formula; system; method; remark; nuclear quadrupole interaction constant C_Q(¹¹⁵In) [MHz]
InGaZnO4 in a low-density amorphous state at 4.75 g/cm³; "In atom (bonded to 5 O; 3.68 Å from the defect) at an O vacancy (charge 0; the missing O was bonded to 3 In; nearest metals In at 1.7 Å, In at 1.9 Å, In at 2.0 Å, Zn at 3.1 Å and Zn at 3.4 Å)"; LAK on r²SCAN geometries; "such values missed their lab check, which had only other elements; a learned potential made the glass"; 395